When missing O atom near the interface of a GeO2 film on Ge(001) (1.5 Å deep in the a-GeO2 layer measured from interface 1, bonded to 2 Ge) is calculated with TASK (remark: one site in one model; shallow levels aren't counted), the q for all EF within the Ge band gap is 0.00 e.

When a near-interface Ge dangling bond backed by three Ge, SiO2 on Ge(001) (0.7 angstroms inside the germanium from interface 1) is calculated with TASK (remark: one site in one model; shallow levels aren't counted), the q for all EF within the Ge band gap is -1 e.

We ran HSE06 hybrid DFT on interstitial H near the interface of pseudomorphic Ge on Si(001) (2.7 Å into the Si from interface 1, bonded to 1 Ge + 1 Si at charge +1, bonded to 1 Si at charge -1) (remark: one site in one model; shallow levels aren't counted) and found that its q for all EF within the Ge band gap is -1 e.

We ran HSE06 hybrid DFT on DB_Ge (Ge2O back-bond configuration) with added F near the Al2O3/Ge(001) interface (top interface Al2O3/Ge(001), no. 1, 0.8 Å on the Ge side) (remark: one site in one model; shallow levels aren't counted; a lower structure may be missing; the passivant also bonds to other atoms) and found that its q for all EF within the Ge band gap is 0.00 e.